Q: What does hybrid DFT (HSE06) give for an As vacancy with added Cl near the interface of Al2O3 on cation-terminated In0.5Ga0.5As(001) (2.0 Å into the In0.5Ga0.5As from interface 1, the upper cation-terminated (001) face of In0.5Ga0.5As against Al2O3) (remark: one site in one model; this method missed its lab check)?
A: The isotropic In-115 hyperfine coupling of the atom with the most spin (charge state +1) is 8023.9 MHz.